Computed values

α-WSi2, nitrogen at an interstitial site (N_i); r2SCAN; binding energy (BE) of one additional N atom -3.13 eV; relaxation volume Ω_rel of an interstitial nitrogen atom 10.0 Å3; ΔM_tot of the cell on adding one N atom 0.00 μB
Y20FeSi11 in Amm2, isolated Fe solute atom; r2SCAN; dopant solution energy 0.76 eV; dopant solution energy at the solubility limit 0.78 eV; ΔV per solute atom 0.2 Å3; binding energy of the impurity-vacancy pair 0.04 eV
Li6MgNi7O16 in P-1; r2SCAN (remark: the magnetic order is undecided); largest local moment 0.84 μB; spontaneous magnetization 0.00 T; energy of the lowest non-ferromagnetic order relative to the ferromagnetic state -1 meV per magnetic atom
Zr2CoCuSn2 in P3m1; r2SCAN+rVV10; cell volume per atom 18.5 Å3/atom
N-Nb2O5; a search for hops corrected in HSE06 (with a learned potential, which alone relaxed some or all structures) (remark: here with no correction for the supercell's size); HSE06 migration energy for vacancy-mediated O diffusion along the most favorable pathway 0.80 eV
Mn3C2 in R-3c; r2SCAN; volumetric mass density 6.57 g/cm3; decomposition energy ΔEd (compound minus competing phases) 61 meV per atom; crystal binding energy relative to isolated atoms 4.99 eV atom⁻¹; N(EF) 0.24 per eV per atom
Cu2MgSiSe3S in Pmn21; r2SCAN+rVV10; net magnetic moment μ 0.00 Bohr magnetons per atom
Sc4NiCd in F-43m, compare: elements; LDA; LDA equilibrium volume 19.28 Å3/atom; E_form calculated within the LDA -0.345 eV atom⁻¹; largest magnetic moment on any atom from DFT-LDA 0.00 μB
RbZn4(BO3)3 in P2/c, interstitial H; derived from the study of a defect (r2SCAN, against HSE06's band edges), and from the study of self-trapping (r2SCAN, with the carrier's self-interaction removed); energy cost of replacing a hole with a proton -1.07 eV
Y3Sn4 in Cmcm; r2SCAN; shear modulus G 39 GPa; elastic modulus 98 GPa
NbBS in R-3m; r2SCAN+rVV10; bulk modulus B 83 GPa
MgHf2O5 in Cmcm; HSE06; net magnetic moment μ 0.00 Bohr magnetons per atom
Mn2V3O8 in P63mc; r2SCAN; bulk modulus B 148 GPa
eta-carbide-type Ti3Zn3O; r2SCAN; shear modulus G 96 GPa; elastic modulus 236 GPa
W5Si3 in I4/mcm, (110)-oriented surface; r2SCAN+rVV10; E_vac − EF 4.87 eV
IrSi2 in Fm-3m; r2SCAN; elongation of the Wulff shape 1; Wulff shape flatness 1; percentage of total facet area from the dominant form in the equilibrium morphology 98 %; mean surface energy of the equilibrium morphology 1.13 J/m²; ΔEf (5 nm particle) -0.382 eV atom⁻¹; ECS sphericity 0.85
wurtzite GaP in P63mc; HSE06; formation energy from the elements -0.51 eV atom⁻¹ [expt.: GaP (cubic, F-43m): formation enthalpy = -102 kJ/mol]
Ge7F16 in Cc; r2SCAN+rVV10; hole polaron level above the VBM 3.75 eV; self-trapped hole (STH) binding energy 1.689 eV
CdZr4N3 in P63/mmc, (10-12)-oriented surface; r2SCAN; E_vac − EF 3.10 eV
Zr2RhCu in P21/m; r2SCAN+rVV10; volumetric mass density 8.17 g/cm3; decomposition energy ΔEd (compound minus competing phases) -10 meV per atom; crystal binding energy relative to isolated atoms 5.98 eV atom⁻¹; N(EF) 0.54 per eV per atom
Ti2W in P-3m1, (20-21)-oriented surface; r2SCAN; surface energy σ 2.35 J/m²
L12 HfAl3; r2SCAN; cell volume per atom 16.8 Å3/atom
ZrTi3N4 in Pm-3m; r2SCAN; volumetric mass density 5.89 g/cm3; decomposition energy ΔEd (compound minus competing phases) 74 meV per atom; crystal binding energy relative to isolated atoms 6.73 eV atom⁻¹; N(EF) 0.41 per eV per atom
SrLa8Hf15Ir16 in P-4m2; PBEsol; bulk modulus B 133 GPa
Mg2ZnAs2 in Ibca; r2SCAN+rVV10; volumetric mass density 3.96 g/cm3; decomposition energy ΔEd (compound minus competing phases) 36 meV per atom; crystal binding energy relative to isolated atoms 2.85 eV atom⁻¹
Ti2Ni2Ga in P42/mnm, (212)-oriented surface, no spin; r2SCAN; E_vac − EF 4.25 eV
Sn5(BF4)F9 in P21/c; r2SCAN+rVV10; net magnetic moment μ 0.00 Bohr magnetons per atom
TlBi16Sc15O48 in R3; r2SCAN; shear modulus G 40 GPa; elastic modulus 104 GPa
BiScO4 in P2/c; r2SCAN's bands and phonons, by Fröhlich's formula; larger of the electron and hole Fröhlich coupling constants, using r2SCAN phonons 3.5
Sr7PbBi2O2 in I4/mmm, no spin; r2SCAN; cell volume per atom 30.0 Å3/atom
CaLaCrVO6 in Pc; r2SCAN+U; cell volume per atom 11.3 Å3/atom
Hf4GaC2 in P63/mmc; r2SCAN; volumetric mass density 11.79 g/cm3; decomposition energy ΔEd (compound minus competing phases) 74 meV per atom; crystal binding energy relative to isolated atoms 7.01 eV atom⁻¹; N(EF) 0.30 per eV per atom